Computed values

An In vacancy (V(In)) in cubic ZIS was studied in r2SCAN with HSE06 band edges (remark: further charges may be stable), where its (−/3−) level relative to the valence band maximum equals 1.54 eV and its (−/3−) level's depth below the conduction band minimum equals 0.82 eV. Within HSE06, Al on the Ti site (Al(Ti)) in Ag₂Ti₄O₉ [C2/m] (Wyckoff 4i, at 0.3 0 0.61 in direct coordinates) (remark: further charges may be stable) is found to have a (0/−) level relative to the valence band maximum of 0.50 eV and a (0/−) level's depth below the conduction band minimum of 2.67 eV. Within HSE06, the Ge–B complex (Ge(Si)–B(Si)) in β-silicon nitride is found to have a (0/−) level relative to the valence band maximum of 0.85 eV and a (0/−) level's depth below the conduction band minimum of 4.92 eV. Within r2SCAN with HSE06 band edges, a Mg vacancy (V(Mg)) in MgAs₂ [I4₁22] (remark: further charges may be stable) is found to have a (2+/0) level relative to the valence band maximum of 0.14 eV, a (2+/0) level's depth below the conduction band minimum of 1.35 eV, a (0/−) level relative to the valence band maximum of 0.67 eV, a (0/−) level's depth below the conduction band minimum of 0.82 eV, a (−/2−) level relative to the valence band maximum of 0.72 eV and a (−/2−) level's depth below the conduction band minimum of 0.77 eV. Within r2SCAN+rVV10 with HSE06 band edges, a S-on-Hg antisite defect (S(Hg)) in ordered Hg₀.₇₅Zn₀.₂₅S [P4̄3m] is found to have a (2+/+) level relative to the valence band maximum of 0.16 eV, a (2+/+) level's depth below the conduction band minimum of 0.88 eV, a (+/0) level relative to the valence band maximum of 0.55 eV and a (+/0) level's depth below the conduction band minimum of 0.50 eV. A vanadium vacancy (Vac(V)) in maricite-type AgMgVO₄ was studied in DD-RSH-CAM (remark: further charges may be stable), where its (2+/−) level relative to the valence band maximum equals 2.26 eV, its (2+/−) level's depth below the conduction band minimum equals 2.98 eV, its (−/2−) level relative to the valence band maximum equals 2.75 eV, its (−/2−) level's depth below the conduction band minimum equals 2.49 eV, its (2−/4−) level relative to the valence band maximum equals 3.17 eV and its (2−/4−) level's depth below the conduction band minimum equals 2.07 eV. Interstitial P (Pᵢ) in magnesium silicon phosphide [Pna2₁] was studied in HSE06 (remark: further charges may be stable), where its (3+/+) level relative to the valence band maximum equals 0.42 eV, its (3+/+) level's depth below the conduction band minimum equals 2.12 eV, its (+/0) level relative to the valence band maximum equals 1.07 eV, its (+/0) level's depth below the conduction band minimum equals 1.48 eV, its (0/−) level relative to the valence band maximum equals 1.15 eV and its (0/−) level's depth below the conduction band minimum equals 1.39 eV. Within r2SCAN with HSE06 band edges, a B vacancy (V(B)) in Ba₂Mg(BO₃)₂ [R3̄m] (remark: further charges may be stable) is found to have a (2−/3−) level relative to the valence band maximum of 2.70 eV and a (2−/3−) level's depth below the conduction band minimum of 3.91 eV. Within r2SCAN, the C–C complex (C(Al)–C(Al)) in alpha-aluminum oxide is found to have a (4+/3+) level relative to the valence band maximum of -0.60 eV and a (3+/2+) level relative to the valence band maximum of -0.33 eV. Within PBE0, the vacancy–Sn complex (V(Ga)–Sn(Ga)) in IGZO [P2/m] (ordered alloy) (remark: the host may rearrange around Sn_Ga–v_Ga(+1)) is found to have a (+/2−) level relative to the valence band maximum of 1.68 eV. Interstitial O in Ca2Hf7O16 [R-3] was studied in r2SCAN with HSE06 band edges, where its (2+/+) level relative to the valence band maximum equals 0.29 eV, its (2+/+) level's depth below the conduction band minimum equals 5.69 eV, its (+/0) level relative to the valence band maximum equals 0.83 eV, its (+/0) level's depth below the conduction band minimum equals 5.15 eV, its (0/2−) level relative to the valence band maximum equals 1.68 eV and its (0/2−) level's depth below the conduction band minimum equals 4.30 eV. Within HSE06, Sb on Sn's site in α-SnSe [Pnma] (remark: further charges may be stable) is found to have a (+/0) level relative to the valence band maximum of 1.04 eV and a (+/0) level's depth below the conduction band minimum of 0.00 eV. A S vacancy (V(S)) in CdGa₄As₄S [R3m] was studied in HSE06, where its (2+/0) level relative to the valence band maximum equals 0.13 eV and its (2+/0) level's depth below the conduction band minimum equals 1.11 eV. Within r2SCAN+rVV10 with HSE06 band edges, interstitial F (Fᵢ) in Sn₅(BF₄)F₉ [P2₁/c] is found to have a (+/−) level relative to the valence band maximum of 1.84 eV and a (+/−) level's depth below the conduction band minimum of 3.08 eV. Interstitial O (Oᵢ) in monoclinic Y₄Al₂O₉ was studied in r2SCAN with HSE06 band edges (remark: further charges may be stable), where its (2+/+) level relative to the valence band maximum equals 0.43 eV, its (2+/+) level's depth below the conduction band minimum equals 5.60 eV, its (+/0) level relative to the valence band maximum equals 1.10 eV, its (+/0) level's depth below the conduction band minimum equals 4.93 eV, its (0/2−) level relative to the valence band maximum equals 2.30 eV and its (0/2−) level's depth below the conduction band minimum equals 3.74 eV. A H interstitial defect (Hᵢ) in magnesium sulphide [R3m] was studied in HSE06, where its (+/−) level relative to the valence band maximum equals 2.50 eV and its (+/−) level's depth below the conduction band minimum equals 2.03 eV. A Zr vacancy (V(Zr)) in K₂Zr(BO₃)₂ [R3̄m] was studied in HSE06, where its (2−/4−) level relative to the valence band maximum equals 2.50 eV and its (2−/4−) level's depth below the conduction band minimum equals 2.79 eV. Nb on the Ti site (Nb(Ti)) in orthorhombic BTO was studied in HSE06 (remark: further charges may be stable; By its imaginary polar vibration the perfect crystal would distort at 0 K, and these numbers are for the undistorted form), where its (+/0) level relative to the valence band maximum equals 3.41 eV and its (+/0) level's depth below the conduction band minimum equals 0.51 eV. Within HSE06, interstitial O (Oᵢ) in BaMo₄O₈(PO₄)₂ [I4̄2m] (remark: further charges may be stable) is found to have a (0/−) level relative to the valence band maximum of 1.68 eV, a (0/−) level's depth below the conduction band minimum of 1.53 eV, a (−/2−) level relative to the valence band maximum of 3.14 eV and a (−/2−) level's depth below the conduction band minimum of 0.07 eV. Within r2SCAN with HSE06 band edges, V on Ge's site in KGeO(PO4) [Pna21] (site 4a at 0.13 0.5 0.56) (remark: further charges may be stable) is found to have a (+/0) level relative to the valence band maximum of 2.34 eV, a (+/0) level's depth below the conduction band minimum of 3.30 eV, a (0/−) level relative to the valence band maximum of 3.87 eV and a (0/−) level's depth below the conduction band minimum of 1.77 eV. Within DD-RSH-CAM, a P vacancy (V(P)) in CuP₁₀ [P1̄] (Wyckoff 2i, at 0.17 0.13 0.01 in direct coordinates) is found to have a (+/0) level relative to the valence band maximum of 0.01 eV, a (+/0) level's depth below the conduction band minimum of 1.72 eV, a (0/−) level relative to the valence band maximum of 0.75 eV and a (0/−) level's depth below the conduction band minimum of 0.97 eV. Within PBE0, Nb on Zr's site next to interstitial O in monoclinic ZrO2 [P21/c] (remark: Nb_Zr–O_i(+1) is lower with its parts further apart) is found to have a (2+/+) level relative to the valence band maximum of 1.38 eV and a (+/−) level relative to the valence band maximum of 2.51 eV. Si on Ga's site in Ag2GaBSe4 [I-4] was studied in r2SCAN with HSE06 band edges, where its (+/−) level relative to the valence band maximum equals 1.61 eV and its (+/−) level's depth below the conduction band minimum equals 0.32 eV. An In-on-Sb antisite defect (In(Sb)) in Mg₂InSbN₄ [Pmn2₁] was studied in HSE06, where its (+/−) level relative to the valence band maximum equals 1.02 eV, its (+/−) level's depth below the conduction band minimum equals 1.22 eV, its (−/2−) level relative to the valence band maximum equals 1.47 eV and its (−/2−) level's depth below the conduction band minimum equals 0.77 eV. A vanadium-on-Bi antisite defect in tetragonal zircon BVO was studied in HSE06, where its (2+/+) level relative to the valence band maximum equals 1.00 eV, its (2+/+) level's depth below the conduction band minimum equals 2.74 eV, its (+/0) level relative to the valence band maximum equals 1.65 eV, its (+/0) level's depth below the conduction band minimum equals 2.09 eV, its (0/−) level relative to the valence band maximum equals 2.94 eV and its (0/−) level's depth below the conduction band minimum equals 0.80 eV. C on O's site in Y6MoO12 [R-3] (site 18f at 0.03 0.22 0.4) was studied in r2SCAN with HSE06 band edges (remark: further charges may be stable), where its (4+/3+) level relative to the valence band maximum equals 2.38 eV and its (4+/3+) level's depth below the conduction band minimum equals 1.27 eV. Li on Hg's site in MgHg3Te4 [P-43m] was studied in r2SCAN+rVV10 with HSE06 band edges, where its (0/−) level relative to the valence band maximum equals 0.03 eV and its (0/−) level's depth below the conduction band minimum equals 0.74 eV. A Ba vacancy (V(Ba)) in BaGa₂Se₄ [Cccm] was studied in r2SCAN+rVV10 with HSE06 band edges (remark: further charges may be stable), where its (−/2−) level relative to the valence band maximum equals 0.89 eV and its (−/2−) level's depth below the conduction band minimum equals 1.92 eV. Within HSE06, an O vacancy (V(O)) in La₄Si₂O₇S₃ [I4₁/amd] (Wyck. 16h, x/a = 0, y/b = 0.03, z/c = 0.17) (remark: further charges may be stable) is found to have a (2+/0) level relative to the valence band maximum of 2.02 eV and a (2+/0) level's depth below the conduction band minimum of 1.72 eV. Within HSE06, Te vacancy in MgCd3Te4 [I-42m] is found to have a (2+/0) level relative to the valence band maximum of 1.12 eV and a (2+/0) level's depth below the conduction band minimum of 0.89 eV. Within HSE06, La on Hg's site in Cu2HgSnTe4 [I-42m] is found to have a (+/0) level relative to the valence band maximum of 0.39 eV and a (+/0) level's depth below the conduction band minimum of 0.00 eV. F on O's site in α-quartz GeO2 [P3121] was studied in r2SCAN, where its (+/−) level relative to the valence band maximum equals 3.30 eV.